Compound & System & Functional & Remark & Out-of-plane electric field in the film (negative if it opposes the polarization) [MV/cm] \\
\hline
short-circuited Mo(110)/Hf0.5Zr0.5O2(001)/Mo(110) capacitor with a polar Pca2_1 film & thickness 8 cation layers, ordered alloy, in-plane biaxial strain -1%, bcc-Mo strained to the film's lattice, single domain, abrupt interfaces, cubic fluorite as the polarization reference & r2SCAN+rVV10 & not checked against measurements & 1.0 \\